Sc3Si5 (P-62m) by PBEsol+SOC => near-Fermi-level density of states (DOS, window half-width ≈ 0.4 eV) 0.356 states/eV per atom